Relaxed structures from a DFT study of interstitial O near the interface of amorphous HfO2 on amorphous SiO2

They can include metastable forms and reference structures, such as a clean host or a free molecule. Learned potentials proposed many of the starting structures, and made any amorphous part.

A periodic cell (Hf40O151Si35, charge +2), relaxed in r2SCAN:
226
Lattice="11 0 0 0 11 0 0 0 24.3671" pbc="T T T"
O 7.039 3.724 0.096
Hf 8.029 7.368 0.133
Si 7.989 2.399 0.169
Hf 3.309 10.782 0.175
O 1.197 3.268 0.566
O 0.785 8.737 0.555
O 7.014 1.282 0.9
Hf 4.333 7.616 0.857
O 9.304 2.813 1.085
Hf 10.613 4.619 1.113
O 6.241 8.051 1.216
O 1.644 0.248 1.282
O 9.001 8.739 1.408
Hf 7.242 10.098 1.401
Hf 10.804 10.401 1.364
O 8.739 5.862 1.515
O 3.435 9.289 1.839
O 3.965 0.931 1.856
O 8.98 0.142 2.013
Hf 2.198 2.091 2.058
O 0.693 5.821 2.282
O 3.455 6.744 2.469
O 4.163 3.43 2.579
Hf 5.628 2.004 2.66
O 5.833 10.844 2.824
O 0.155 1.361 2.911
O 7.374 3.014 2.981
O 0.173 9.105 2.976
Hf 9.25 1.896 3.085
O 9.828 4.096 3.244
Hf 7.933 4.96 3.18
Hf 1.621 7.627 3.197
O 7.474 9.121 3.316
O 1.508 3.409 3.442
Hf 9.324 8.288 3.402
Hf 3.673 10.443 3.443
O 6.045 5.471 3.61
Hf 4.07 5.177 3.684
O 2.539 0.997 3.925
Hf 0.416 4.946 4.304
O 8.164 0.639 4.401
O 8.317 6.672 4.386
O 10.894 7.049 4.355
O 2.637 8.817 4.461
O 5.365 1.613 4.629
O 2.237 5.97 4.627
Hf 6.672 10.299 4.649
Hf 1.136 1.918 5.025
O 4.733 10.014 5.074
O 10.016 2.248 5.207
O 4.739 6.733 5.32
O 9.397 9.128 5.275
O 4.086 4.09 5.442
O 7.619 4.377 5.508
Hf 6.657 6.178 5.72
O 0.364 0.117 5.813
O 1.29 3.832 5.828
O 6.611 8.443 5.892
Hf 9.327 0.259 6.041
O 10.18 5.218 6.002
Hf 9.866 7.231 6.183
Hf 3.989 8.438 6.157
Hf 4.482 2.242 6.346
O 2.487 1.68 6.614
Hf 9.074 3.525 6.629
Hf 2.659 5.087 6.631
O 7.339 10.427 6.724
O 7.359 9.015 7.005
O 8.238 1.693 7.05
O 8.135 6.66 7.09
O 0.474 7.934 7.129
O 3.091 6.966 7.349
O 2.748 9.781 7.348
Hf 0.776 9.966 7.405
O 4.96 0.56 7.478
O 5.904 2.94 7.634
O 9.745 10.345 7.804
O 4.997 8.737 7.894
O 10.944 2.996 7.99
O 3.403 3.677 7.975
O 1.233 5.418 8.085
O 5.829 5.789 8.066
Hf 6.712 1.114 8.378
Hf 1.812 2.224 8.523
O 8.74 4.167 8.535
O 0.861 0.458 8.779
Hf 1.702 7.315 8.844
Hf 7.799 6.028 9.001
Hf 4.032 10.337 8.955
Hf 5.071 4.059 9.255
Hf 10.783 4.567 9.272
O 9.793 6.435 9.285
Hf 4.916 7.369 9.352
O 3.359 1.272 9.469
O 0.447 8.886 9.492
O 3.179 8.476 9.636
O 6.098 10.465 9.588
O 8.445 1.239 9.669
O 6.949 7.636 9.775
Hf 10.015 10.903 9.787
O 3.745 5.806 9.889
O 5.979 2.232 10.048
O 1.353 3.476 10.27
O 6.823 4.688 10.253
O 1.064 6.247 10.541
O 9.062 9.298 10.633
Hf 7.951 3.006 10.662
Hf 10.407 7.693 10.884
O 3.975 3.643 11.007
O 9.829 3.724 10.958
Hf 7.054 9.357 11.031
O 10.79 0.884 11.243
O 3.876 10.567 11.234
O 5.119 8.325 11.272
Hf 4.134 1.66 11.411
Hf 2.569 5.053 11.496
O 8.963 6.669 11.873
Hf 0.253 2.611 11.962
O 7.362 10.943 12.121
Si 4.176 9.297 12.199
O 2.341 1.885 12.347
O 7.798 2.489 12.502
O 0.335 7.974 12.556
O 5.397 1.544 12.881
O 1.065 4.351 12.974
O 3.498 5.916 12.986
O 7.268 8.23 12.977
O 2.935 8.685 13.02
Si 6.97 1.198 13.059
Si 8.399 7.065 13.319
O 5.239 9.749 13.37
O 0.33 1.919 13.829
Si 1.858 1.436 13.88
O 2.022 10.867 13.993
O 7.718 5.857 14.133
Si 0.062 7.658 14.114
O 9.677 4.184 14.236
Si 6.165 8.68 14.159
O 9.456 7.812 14.299
Si 0.266 4.605 14.432
Si 4.33 6.045 14.368
O 5.363 7.317 14.393
Si 2.327 9.357 14.387
O 7.395 0.902 14.579
O 5.075 4.617 14.586
O 0.462 6.189 14.602
O 2.822 2.204 14.891
O 0.973 8.69 14.94
Si 8.418 4.766 15.123
O 7.043 9.384 15.313
O 3.425 9.308 15.566
O 7.236 3.816 15.725
O 3.464 6.301 15.728
O 0.731 3.933 15.817
Si 7.652 10.86 15.768
Si 5.618 3.925 15.961
O 9.204 10.94 16.25
O 4.962 2.47 16.278
Si 3.409 2.027 16.392
O 9.153 5.466 16.376
O 0.303 1.482 16.844
O 3.086 0.533 16.881
Si 3.355 9.963 17.048
O 6.82 0.295 17.069
Si 0.903 2.989 17.12
O 5.082 4.854 17.197
Si 4.195 6.226 17.187
O 2.507 2.952 17.372
O 5.295 7.39 17.43
Si 10.006 0.699 17.452
O 4.748 9.866 17.773
Si 8.933 5.757 17.946
O 2.34 9.102 17.96
O 7.613 6.599 18.143
O 9.145 1.851 18.235
Si 6.156 10.406 18.222
O 3.078 6.501 18.328
O 0.159 3.522 18.463
O 10.194 6.591 18.491
Si 6.434 7.552 18.571
O 7.004 9.07 18.576
O 10.375 10.619 18.607
O 8.704 4.385 18.758
Si 2.582 7.898 19.03
Si 9.685 3.151 19.053
O 5.958 0.323 19.514
O 1.206 7.625 19.767
Si 10.66 7.259 19.875
O 5.902 7.117 20.046
Si 9.874 10.23 20.101
O 3.639 8.388 20.175
O 9.849 8.621 20.23
O 8.405 10.811 20.43
Si 7.008 0.566 20.691
O 9.671 2.921 20.673
O 7.192 2.152 20.821
O 10.454 6.185 21.085
Si 4.718 7.56 21.057
O 10.88 10.904 21.187
Si 8.361 2.911 21.627
O 3.937 6.288 21.689
O 6.327 0.01 22.042
O 7.81 4.376 22.03
O 5.399 8.505 22.22
Si 0.396 0.357 22.632
O 0.957 1.894 22.596
Si 10.657 6.588 22.637
O 1.021 7.519 22.617
O 5.188 4.23 22.686
O 2.574 4.132 22.768
Si 3.862 5.156 22.855
O 8.562 2.097 23.041
Si 6.125 9.739 22.974
O 1.706 10.313 22.963
Si 6.671 4.652 23.158
O 9.417 7.448 23.157
Si 1.956 2.819 23.489
Si 1.575 8.697 23.534
O 6.732 6.182 23.598
O 10.776 5.338 23.683
O 3.176 8.643 23.824
O 7.502 9.346 23.754
O 10.426 0.064 23.871
O 3.081 1.805 24.081
O 3.897 5.935 24.27
O 5.269 10.261 24.282

A periodic cell (Hf40O151Si35, charge +1, net moment 1 μB), relaxed in r2SCAN:
226
Lattice="11 0 0 0 11 0 0 0 24.3671" pbc="T T T"
O 7.04 3.7 0.071
Hf 8.039 7.364 0.124
Si 7.995 2.381 0.17
Hf 3.299 10.754 0.24
O 0.796 8.689 0.505
O 1.199 3.279 0.574
O 7.033 1.261 0.921
Hf 4.334 7.594 0.912
O 9.316 2.817 1.061
Hf 10.615 4.648 1.137
O 6.247 8.018 1.224
O 1.594 0.259 1.281
Hf 10.801 10.318 1.282
O 9.057 8.722 1.381
O 8.729 5.844 1.476
Hf 7.271 10.095 1.463
O 3.971 0.878 1.887
O 3.414 9.27 1.894
O 9.052 0.155 1.953
Hf 2.221 2.106 2.073
O 0.651 5.898 2.298
O 4.178 3.363 2.501
O 3.446 6.699 2.493
Hf 5.661 1.95 2.684
O 5.841 10.787 2.924
O 0.208 1.513 2.971
Hf 9.269 1.914 3.046
O 7.385 3.011 2.954
O 0.214 9.12 2.969
O 9.831 4.136 3.218
Hf 7.902 4.965 3.175
Hf 1.646 7.641 3.237
O 7.564 9.14 3.278
O 1.608 3.526 3.421
Hf 9.354 8.267 3.39
Hf 3.723 10.46 3.51
O 5.966 5.465 3.61
Hf 3.976 5.048 3.659
O 2.545 1.006 3.947
O 8.18 0.618 4.317
Hf 0.381 5.011 4.34
O 8.336 6.659 4.311
O 10.915 7.12 4.431
O 2.752 8.772 4.498
O 5.36 1.693 4.622
O 2.19 5.992 4.618
Hf 6.678 10.071 4.827
Hf 1.111 1.99 4.986
O 9.982 2.32 5.167
O 4.703 10.173 5.225
O 3.878 3.877 5.336
O 9.271 9.129 5.275
O 7.657 4.388 5.409
O 6.166 8.155 5.425
Hf 6.548 6.183 5.636
O 4.491 6.276 5.573
O 0.26 0.147 5.746
O 1.265 3.871 5.828
Hf 9.188 0.375 5.961
O 10.179 5.309 6.054
Hf 4.153 8.348 6.117
Hf 9.799 7.333 6.248
Hf 4.453 2.186 6.327
O 2.411 1.613 6.626
Hf 9.09 3.629 6.583
Hf 2.752 5.159 6.582
O 7.324 10.668 6.661
O 8.014 6.676 7.032
O 0.503 8.058 7.106
O 8.452 1.792 7.181
O 2.819 9.773 7.338
Hf 0.923 10.057 7.252
O 3.142 7.036 7.43
O 4.909 0.573 7.558
O 5.939 2.892 7.558
O 9.642 10.047 7.812
O 3.409 3.658 7.947
O 5.097 8.726 7.888
O 9.027 8.86 7.856
O -0.001 3.086 7.995
O 1.269 5.5 8.04
O 5.799 5.751 8.109
Hf 6.791 0.994 8.226
Hf 1.81 2.263 8.478
O 8.777 4.217 8.514
O 0.613 0.517 8.598
Hf 1.686 7.395 8.802
Hf 7.778 6.018 8.947
Hf 4.091 10.326 8.97
Hf 5.11 4.008 9.215
Hf 10.818 4.634 9.242
O 9.788 6.5 9.226
Hf 4.911 7.354 9.339
O 3.207 1.19 9.5
O 0.433 8.976 9.547
O 3.191 8.496 9.642
O 6.151 10.437 9.569
O 8.487 1.126 9.672
O 6.946 7.59 9.811
O 3.757 5.798 9.907
Hf 10.113 10.873 9.908
O 5.964 2.183 10.009
O 6.855 4.628 10.214
O 1.377 3.531 10.279
O 1.061 6.271 10.505
Hf 7.965 2.934 10.589
O 9.084 9.282 10.708
O 9.839 3.688 10.908
Hf 10.416 7.675 10.889
O 3.989 3.63 10.971
Hf 7.067 9.338 11.009
O 3.943 10.574 11.25
O 10.885 0.855 11.309
O 5.128 8.317 11.281
Hf 4.167 1.661 11.38
Hf 2.604 5.068 11.447
Hf 0.285 2.666 11.943
O 8.994 6.633 11.887
O 7.335 10.902 12.147
Si 4.2 9.294 12.208
O 2.375 1.91 12.347
O 7.819 2.448 12.445
O 0.357 7.935 12.564
O 5.401 1.56 12.883
Si 6.969 1.189 13.046
O 1.054 4.372 12.973
O 3.513 5.903 12.987
O 7.276 8.201 12.977
O 2.932 8.703 13.007
Si 8.411 7.045 13.318
O 5.238 9.73 13.405
O 0.352 1.964 13.818
Si 1.871 1.451 13.862
O 1.992 10.877 13.985
O 7.725 5.845 14.144
Si 0.07 7.64 14.12
Si 6.184 8.662 14.16
O 9.683 4.173 14.252
O 9.464 7.798 14.3
Si 0.272 4.596 14.44
Si 4.341 6.032 14.367
O 5.379 7.301 14.413
Si 2.318 9.368 14.372
O 7.396 0.913 14.577
O 5.084 4.601 14.592
O 0.464 6.179 14.639
O 2.837 2.185 14.9
O 0.974 8.688 14.936
Si 8.425 4.755 15.132
O 7.069 9.38 15.306
O 3.414 9.318 15.552
O 7.246 3.8 15.732
O 3.48 6.285 15.734
O 0.744 3.926 15.826
Si 7.674 10.859 15.751
Si 5.628 3.906 15.962
O 9.233 10.944 16.212
O 4.979 2.45 16.283
Si 3.425 2.012 16.397
O 9.152 5.455 16.39
O 0.33 1.468 16.839
O 3.103 0.524 16.909
Si 3.378 9.952 17.039
O 6.874 0.277 17.081
Si 0.925 2.977 17.122
O 5.093 4.83 17.203
Si 4.21 6.205 17.191
Si 10.027 0.684 17.431
O 2.528 2.945 17.375
O 5.314 7.363 17.445
O 4.793 9.848 17.721
Si 8.946 5.732 17.961
O 2.379 9.087 17.965
O 9.171 1.832 18.226
O 7.62 6.556 18.184
Si 6.191 10.377 18.213
O 3.097 6.481 18.334
O 0.185 3.496 18.473
O 10.206 6.576 18.492
Si 6.447 7.524 18.592
O 7.029 9.038 18.574
O 10.381 10.588 18.575
O 8.733 4.356 18.77
Si 2.606 7.881 19.034
Si 9.711 3.121 19.06
O 5.981 0.272 19.519
O 1.223 7.607 19.753
Si 10.678 7.243 19.876
O 5.91 7.105 20.067
Si 9.908 10.218 20.085
O 3.656 8.377 20.182
O 9.878 8.611 20.226
O 8.441 10.795 20.433
Si 7.033 0.533 20.696
O 9.694 2.878 20.677
O 7.214 2.122 20.8
O 10.465 6.171 21.083
Si 4.73 7.558 21.081
O 10.948 10.904 21.131
Si 8.376 2.873 21.625
O 3.94 6.293 21.712
O 7.833 4.344 22.009
O 6.356 10.997 22.053
O 5.412 8.514 22.227
Si 0.447 0.333 22.596
O 1.003 1.873 22.597
Si 10.672 6.587 22.637
O 1.05 7.504 22.575
O 5.209 4.228 22.657
O 2.602 4.116 22.788
Si 3.885 5.147 22.872
O 1.751 10.286 22.941
O 8.556 2.058 23.038
Si 6.129 9.742 23.006
Si 6.695 4.637 23.137
O 9.435 7.458 23.143
Si 1.973 2.809 23.519
Si 1.614 8.669 23.503
O 6.772 6.171 23.553
O 10.796 5.349 23.689
O 10.441 0.009 23.791
O 7.5 9.346 23.787
O 3.2 8.611 23.852
O 3.086 1.8 24.14
O 3.943 5.916 24.29
O 5.258 10.268 24.294

A periodic cell (Hf40O151Si35, charge +1, net moment 1 μB), relaxed in r2SCAN:
226
Lattice="11 0 0 0 11 0 0 0 24.3671" pbc="T T T"
Hf 8.08 7.404 0.056
Si 8.008 2.355 0.192
O 7.077 3.724 0.164
Hf 3.289 10.725 0.244
O 0.762 8.655 0.457
O 1.239 3.244 0.607
O 7.031 1.222 0.892
Hf 4.345 7.583 0.935
O 9.338 2.792 1.064
Hf 10.65 4.635 1.078
O 8.819 5.762 1.199
O 1.576 0.23 1.287
O 6.264 8.021 1.253
Hf 10.793 10.262 1.273
O 9.05 8.688 1.407
Hf 7.281 10.083 1.488
O 3.942 0.839 1.9
O 3.41 9.233 1.904
O 9.073 0.146 1.976
Hf 2.205 2.058 2.121
O 0.643 5.864 2.335
O 4.108 3.304 2.502
O 3.435 6.677 2.518
Hf 5.633 1.914 2.682
Hf 7.849 4.898 2.774
O 7.384 2.917 2.905
O 5.841 10.791 2.921
O 0.235 1.528 3.001
O 0.241 9.065 2.97
Hf 9.28 1.878 3.112
O 9.788 4.161 3.146
Hf 1.667 7.602 3.298
O 7.625 9.231 3.334
O 5.939 5.331 3.468
Hf 9.365 8.274 3.464
Hf 3.717 10.415 3.525
O 1.626 3.513 3.57
Hf 3.935 4.997 3.656
O 8.21 6.628 3.859
O 2.542 0.96 3.961
Hf 0.308 4.999 4.33
O 8.252 0.593 4.404
O 10.88 7.085 4.511
O 2.779 8.741 4.518
O 5.38 1.7 4.633
O 2.163 5.959 4.663
Hf 6.697 10.154 4.854
Hf 1.119 1.903 5.038
O 7.985 4.478 5.008
O 10.039 2.353 5.187
O 4.711 10.19 5.224
Hf 6.652 6.255 5.329
O 3.846 3.884 5.354
O 6.198 8.206 5.383
O 9.287 8.967 5.414
O 4.569 6.291 5.531
O 0.323 0.108 5.728
O 1.285 3.864 5.881
O 6.976 4.139 6.045
Hf 9.252 0.294 6.132
O 10.22 5.285 6.094
Hf 4.212 8.382 6.162
Hf 4.497 2.211 6.357
Hf 9.935 7.29 6.433
O 2.486 1.663 6.631
Hf 9.065 3.603 6.599
Hf 2.86 5.24 6.635
O 7.349 10.625 6.721
O 7.988 6.643 6.911
O 8.447 1.799 7.19
O 0.614 8.037 7.203
O 2.877 9.803 7.301
Hf 0.925 10.063 7.31
O 4.958 0.552 7.499
O 3.235 7.062 7.495
O 5.936 2.814 7.714
O 0.064 3.122 7.808
O 9.862 10.269 7.807
O 5.15 8.749 7.921
O 3.47 3.735 7.964
O 1.313 5.518 8.011
Hf 6.827 0.934 8.257
O 5.667 5.745 8.355
Hf 1.891 2.283 8.53
O 8.838 4.252 8.493
O 0.926 0.509 8.729
Hf 7.707 6.013 8.878
Hf 4.081 10.4 8.944
O 9.753 6.586 9.02
Hf 1.781 7.36 8.954
Hf 10.815 4.683 9.185
Hf 5.167 3.924 9.272
Hf 4.885 7.413 9.384
O 3.41 1.355 9.496
O 3.199 8.659 9.644
O 0.467 8.912 9.635
O 6.138 10.45 9.591
O 8.483 1.103 9.669
O 6.957 7.601 9.799
Hf 10.135 10.791 9.779
O 3.405 6.118 10.017
O 6.003 2.173 10.163
O 1.373 3.519 10.218
O 6.945 4.578 10.199
O 0.856 6.162 10.486
Hf 8.015 2.883 10.629
O 9.061 9.286 10.67
Hf 10.335 7.639 10.841
O 9.868 3.717 10.852
O 3.998 3.75 10.992
Hf 7.065 9.356 11.019
O 10.846 0.901 11.194
O 5.123 8.372 11.304
O 3.962 10.669 11.294
Hf 4.227 1.731 11.445
Hf 2.534 5.096 11.512
O 8.89 6.614 11.822
Hf 0.278 2.64 11.892
Si 4.19 9.36 12.221
O 7.3 10.901 12.185
O 2.38 1.97 12.342
O 7.903 2.424 12.495
O 0.332 7.827 12.503
O 5.445 1.63 12.964
O 1.014 4.389 12.969
O 3.465 5.928 13.042
O 7.228 8.2 12.978
O 2.896 8.746 12.959
Si 7.002 1.2 13.094
Si 8.35 7.018 13.273
O 5.202 9.748 13.459
Si 1.858 1.487 13.848
O 0.332 1.973 13.785
O 1.986 10.914 13.961
O 7.675 5.822 14.113
Si 0.037 7.608 14.067
O 9.429 7.759 14.232
Si 6.164 8.673 14.182
O 9.653 4.181 14.256
Si 2.263 9.391 14.326
Si 0.242 4.596 14.44
Si 4.312 6.05 14.41
O 5.357 7.314 14.462
O 7.43 0.909 14.62
O 5.053 4.615 14.62
O 0.445 6.178 14.662
O 0.9 8.718 14.844
O 2.817 2.208 14.902
Si 8.391 4.761 15.122
O 7.082 9.377 15.316
O 3.332 9.302 15.525
O 7.223 3.803 15.741
O 0.715 3.919 15.826
O 3.455 6.288 15.782
Si 7.724 10.838 15.77
Si 5.607 3.906 15.978
O 9.293 10.918 16.199
O 4.966 2.443 16.291
Si 3.407 2.014 16.395
O 9.11 5.487 16.371
O 3.078 0.524 16.897
O 0.344 1.467 16.855
Si 3.387 9.954 16.998
O 6.992 0.258 17.138
Si 0.918 2.983 17.128
O 5.077 4.822 17.23
Si 4.178 6.185 17.238
Si 10.04 0.679 17.435
O 2.522 2.956 17.377
O 5.258 7.357 17.527
O 4.862 9.883 17.546
Si 8.927 5.747 17.946
O 2.455 9.094 17.988
O 9.177 1.835 18.216
O 7.594 6.558 18.187
Si 6.201 10.372 18.208
O 3.054 6.449 18.378
O 0.182 3.502 18.482
O 10.184 6.604 18.465
Si 6.421 7.503 18.642
O 6.979 9.021 18.649
O 10.371 10.589 18.592
O 8.731 4.367 18.752
Si 9.701 3.128 19.054
Si 2.612 7.878 19.052
O 5.934 0.271 19.506
O 1.193 7.682 19.727
Si 10.661 7.266 19.849
O 5.92 7.051 20.121
Si 9.875 10.222 20.094
O 3.664 8.335 20.216
O 9.833 8.612 20.232
O 8.407 10.812 20.427
Si 6.988 0.536 20.686
O 9.654 2.884 20.673
O 7.171 2.127 20.809
O 10.494 6.162 21.036
Si 4.736 7.52 21.121
O 10.915 10.898 21.148
Si 8.342 2.871 21.629
O 3.955 6.253 21.759
O 6.314 10.987 22.041
O 7.819 4.34 22.057
O 5.416 8.49 22.256
O 1.095 7.493 22.523
Si 0.433 0.318 22.607
O 0.988 1.86 22.623
Si 10.733 6.555 22.589
O 5.222 4.193 22.746
O 2.619 4.08 22.816
Si 3.893 5.115 22.924
O 1.745 10.272 22.936
O 8.524 2.056 23.041
Si 6.119 9.741 23.012
O 9.487 7.418 23.102
Si 6.703 4.638 23.201
Si 1.991 2.77 23.536
Si 1.62 8.65 23.481
O 10.915 5.319 23.628
O 6.752 6.18 23.594
O 7.509 9.363 23.774
O 10.428 10.992 23.802
O 3.198 8.591 23.864
O 3.104 1.743 24.116
O 3.934 5.893 24.337
O 5.249 10.246 24.306

A periodic cell (Hf40O151Si35), relaxed in r2SCAN:
226
Lattice="11 0 0 0 11 0 0 0 24.3671" pbc="T T T"
Si 8.052 2.298 0.144
O 7.085 3.645 0.099
Hf 8.082 7.351 0.069
Hf 3.264 10.654 0.251
O 1.236 3.228 0.54
O 0.809 8.583 0.467
O 7.069 1.138 0.789
Hf 4.391 7.547 0.881
O 9.39 2.74 0.987
Hf 10.634 4.619 1.049
O 8.802 5.71 1.147
O 6.304 8.013 1.25
Hf 10.781 10.187 1.24
O 1.543 0.196 1.303
O 9.081 8.651 1.402
Hf 7.359 10.066 1.499
O 3.968 0.758 1.858
O 3.429 9.2 1.896
O 9.137 0.163 1.977
Hf 2.253 2.055 2.044
O 4.146 3.221 2.311
O 0.594 5.921 2.257
O 3.416 6.645 2.39
Hf 5.685 1.854 2.537
O 7.438 2.811 2.742
Hf 7.773 4.824 2.752
O 5.948 10.786 2.897
O 0.32 1.711 3.022
O 0.239 9.08 2.958
Hf 9.348 1.921 3.108
O 9.805 4.147 3.064
O 5.794 5.36 3.201
Hf 1.746 7.656 3.189
O 1.825 3.663 3.357
O 7.747 9.254 3.369
Hf 3.777 4.88 3.459
Hf 9.411 8.189 3.489
Hf 3.784 10.437 3.53
O 8.188 6.582 3.747
O 2.652 1.057 3.978
Hf 0.305 5.05 4.251
O 8.4 0.617 4.457
O 5.446 1.748 4.51
O 2.205 6.008 4.514
O 0.066 7.126 4.479
O 2.832 8.794 4.46
O 7.514 4.338 4.791
Hf 6.891 10.133 4.937
Hf 1.181 2.163 4.963
Hf 6.5 6.222 5.09
O 9.973 2.594 5.206
O 4.889 10.176 5.154
O 3.914 3.971 5.292
O 4.514 6.377 5.509
O 6.352 8.195 5.464
O 9.292 8.739 5.481
O 0.313 0.39 5.57
O 1.251 4.04 5.794
O 9.984 5.394 5.859
Hf 9.322 0.764 6.234
Hf 4.514 2.228 6.168
Hf 4.288 8.412 6.169
Hf 8.63 4.004 6.386
Hf 10.332 7.362 6.432
Hf 2.783 5.328 6.503
O 2.49 1.76 6.596
O 7.319 5.704 6.839
O 7.552 10.764 6.79
O 3.076 9.907 7.019
Hf 1.196 10.434 7.073
O 8.295 2.156 7.207
O 0.774 8.47 7.214
O 4.982 0.645 7.413
O 5.848 2.981 7.524
O 3.151 7.11 7.497
O 0.889 5.907 7.79
O 10.251 10.8 7.835
O 5.143 8.799 7.931
O 3.303 3.971 7.991
O 9.055 7.391 8.116
O 0.194 2.993 8.151
Hf 6.785 1.059 8.261
O 8.924 4.463 8.4
Hf 2.021 2.403 8.567
O 5.403 5.781 8.651
O 1.797 0.355 8.759
Hf 7.492 6.013 8.834
Hf 3.928 10.6 8.832
Hf 1.69 7.512 8.979
Hf 10.81 4.676 9.131
Hf 5.085 3.855 9.262
O 9.582 6.702 9.296
Hf 4.764 7.554 9.434
O 3.75 1.79 9.542
O 3.103 8.881 9.533
O 8.496 1.053 9.641
O 6.034 10.556 9.566
O 6.827 7.649 9.841
O 0.372 8.95 9.809
Hf 10.155 10.749 9.812
O 6.142 2.209 10.064
O 6.968 4.53 10.128
O 3.163 6.415 10.138
O 1.47 3.671 10.339
O 0.704 6.224 10.471
Hf 8.073 2.876 10.562
O 9.008 9.336 10.746
O 9.878 3.794 10.826
O 0.036 1.039 10.938
Hf 6.978 9.443 10.939
O 4.04 3.954 11.098
Hf 10.331 7.708 11.063
O 5.008 8.554 11.33
O 3.84 10.868 11.372
Hf 4.181 1.897 11.56
Hf 2.464 5.236 11.554
Hf 0.285 2.751 11.84
O 8.874 6.645 11.95
O 7.225 10.947 12.175
Si 4.112 9.547 12.266
O 8.024 2.42 12.436
O 2.359 2.043 12.461
O 0.393 7.776 12.688
O 5.526 1.817 12.966
O 0.902 4.48 13.004
O 7.167 8.28 12.974
O 2.853 8.874 13.025
Si 7.049 1.272 13.063
O 3.329 6.042 13.155
Si 8.275 7.111 13.345
O 5.143 9.899 13.503
O 0.211 2.068 13.738
O 1.545 10.874 13.846
Si 1.686 1.456 13.866
O 7.561 5.927 14.17
Si 10.988 7.593 14.234
Si 6.103 8.782 14.157
O 9.533 4.246 14.335
O 9.378 7.836 14.305
Si 2.119 9.475 14.357
Si 0.134 4.598 14.476
Si 4.242 6.17 14.466
O 5.267 7.446 14.452
O 7.482 0.975 14.59
O 4.975 4.722 14.65
O 0.324 6.157 14.845
O 2.692 1.904 15.018
O 0.897 8.662 15.018
Si 8.272 4.855 15.162
O 7.053 9.44 15.291
O 3.199 9.649 15.535
O 7.142 3.837 15.732
Si 7.703 10.888 15.738
O 0.631 3.849 15.818
O 3.487 6.42 15.898
Si 5.532 3.935 15.96
O 4.913 2.456 16.19
O 9.266 10.895 16.196
O 8.893 5.653 16.416
Si 3.395 1.99 16.467
O 0.374 1.399 16.852
O 6.913 0.308 17.079
Si 0.903 2.941 17.116
Si 3.394 10.022 17.084
O 3.244 0.607 17.268
O 2.505 3.015 17.345
O 5.005 4.756 17.272
Si 4.29 6.219 17.3
Si 10.057 0.618 17.42
O 5.56 7.208 17.468
O 4.896 9.707 17.495
Si 8.969 5.73 18.012
O 2.464 9.134 18.048
Si 6.206 10.336 18.138
O 9.188 1.756 18.204
O 10.344 6.462 18.425
O 0.193 3.423 18.491
O 3.26 6.571 18.492
O 7.089 9.043 18.549
O 10.399 10.517 18.557
O 8.744 4.274 18.655
O 7.815 6.593 18.656
Si 6.55 7.525 18.702
Si 9.705 3.055 19.031
Si 2.656 7.945 19.135
O 5.927 0.19 19.466
O 1.23 7.639 19.738
Si 10.704 7.195 19.816
O 5.868 7.197 20.126
Si 9.886 10.147 20.055
O 9.844 8.535 20.15
O 3.614 8.445 20.358
O 8.42 10.745 20.385
Si 6.993 0.46 20.642
O 9.652 2.837 20.643
O 7.176 2.053 20.757
O 10.489 6.116 21.01
O 10.928 10.817 21.11
Si 4.705 7.557 21.176
Si 8.334 2.813 21.589
O 3.948 6.23 21.717
O 7.809 4.284 22
O 6.319 10.908 21.992
O 5.427 8.424 22.356
O 1.069 7.459 22.497
Si 0.437 0.253 22.574
O 0.999 1.793 22.573
Si 10.704 6.522 22.566
O 5.231 4.16 22.683
O 2.637 4.022 22.758
Si 3.899 5.074 22.874
O 1.743 10.21 22.921
O 8.545 1.996 22.984
Si 6.135 9.72 23.036
O 9.464 7.399 23.073
Si 6.711 4.59 23.163
Si 1.982 2.727 23.494
Si 1.624 8.589 23.465
O 10.893 5.278 23.576
O 6.762 6.127 23.574
O 3.202 8.532 23.839
O 7.528 9.357 23.788
O 10.422 10.914 23.753
O 3.074 1.696 24.12
O 3.959 5.852 24.282
O 5.22 10.236 24.277
